First-principles data

Formula & Symmetry & System & Theory & Remark & Result \\
\hline
Ru3Ge & Pm-3m & on the lattice of Fe3Ge & PW91 & - & electronic density of states near the Fermi level (within about 0.2 eV) 1.369 states/eV per atom; ⟨v$_{F}$⟩ 3.110 10⁵ m/s \\
ordered In$_{0.5}$Al$_{0.5}$As$_{0.5}$Sb$_{0.5}$ & R3m, No. 160 & +6.75% [0001]/[11$\bar{2}$0] shear strain & revPBE & doubtful & electronic density of states near the Fermi level (within about 0.2 eV) 0.028 states/eV per atom \\
ordered PtPdGe$_{0.5}$Si$_{1.5}$ & Pm, No. 6 & -2.25% strain along [010], no Poisson relaxation & DFT (PBEsol) & - & electronic density of states near the Fermi level (within about 0.2 eV) 0.277 states/eV per atom; E(ε) − E(0) 5.479 meV/atom; σ$_{uniaxial}$ (tensile > 0) -5.069 GPa \\
AlSb (aluminium antimonide) & P4/mmm, No. 123 & - & DFT (PBE) & - & electronic density of states near the Fermi level (within about 0.2 eV) 0.544 states/eV per atom; ⟨v$_{F}$⟩ 12.62 10⁵ m/s \\